formula, space group, method, result, experimental value
HfF4, Cmcm, PBE, theoretical density 7.23 g/cm^3; energy relative to the most stable decomposition products 50 meV atom⁻¹; cohesive energy (E_coh) 5.88 eV atom⁻¹, "HfF4 (C2/c): cohesive energy = 5.97 eV per atom (heats of formation); HfF4 (monoclinic, C2/c): density = 7.13 g/cm³"
L12 hafnium trialuminide, -, r2SCAN, theoretical density 6.43 g/cm^3; energy relative to the most stable decomposition products 30 meV atom⁻¹; cohesive energy (E_coh) 4.69 eV atom⁻¹; density of states at the Fermi level 0.41 per eV per atom, HfAl3 (I4/mmm): density = 6.31 g/cm³ (X-ray)
PbF₂ (lead difluoride), P3̄m1, PBE, theoretical density 8.46 g/cm^3; energy relative to the most stable decomposition products 139 meV atom⁻¹; cohesive energy (E_coh) 3.99 eV atom⁻¹, "PbF2 (phase not stated): density = 8.2 g/cm³, cohesive energy = 3.51 eV per atom (heats of formation)"
MgTlBi, Pnma, r²SCAN+rVV10, theoretical density 8.19 g/cm^3; cohesive energy (E_coh) 2.44 eV atom⁻¹, -
NaV₄O₈, P2₁/c, r²SCAN+U, theoretical density 4.27 g/cm^3; energy relative to the most stable decomposition products 39 meV atom⁻¹, -
Ga₂CrS₄, C2/m, r²SCAN+rVV10, theoretical density 3.77 g/cm^3; energy relative to the most stable decomposition products 61 meV atom⁻¹; cohesive energy (E_coh) 4.00 eV atom⁻¹, "Ga2CrS4 (spinel, Fd-3m): density = 4.31 g/cm³ (X-ray density)"
LiCa₂MnH₆, Fm3̄m, PBE, theoretical density 2.69 g/cm^3; cohesive energy (E_coh) 2.76 eV atom⁻¹, -
Cr₃BC, Cmcm, r2SCAN, theoretical density 6.38 g/cm^3; energy relative to the most stable decomposition products 54 meV atom⁻¹; cohesive energy (E_coh) 4.97 eV atom⁻¹; density of states at the Fermi level 0.50 per eV per atom, -